DFT results

1. InNb4O6 (P4/mmm): r²SCAN, from the Fermi surface mean intraband plasma frequency 3.35 eV